{"compound": "B₆N₅Sb", "space_group": "R32", "method": "DFT (LDA)", "theoretical smallest direct gap [eV]": 0.789}